Computed values

methylated amorphous SiO2 (a model of SiOCH), with 2.8 Si-CH3 and 1.4 OH per nm², reaction O-[C3H9Si]* + Ru(EtCp)2 → O-Ru(EtCp)* + [C3H9Si]EtCp (Ru(EtCp)2 = bis(ethylcyclopentadienyl)ruthenium) at a full inhibitor layer of (dimethylamino)trimethylsilane (bound by SiMe3(NMe2) + H* → SiC3H9* + C2H7N; 0.7 per nm²), 1.45 nm² cell
functional: ωB97M-V//r2SCAN+rVV10
remark: not checked against measurements; a higher saddle may lie on the way; from a constrained structure, not a true saddle; one patch of a glass that a learned potential made; the slab may have a lower form
E_TS relative to the separated reactants: 3.13 eV
E_a from the adsorbed state: 3.96 eV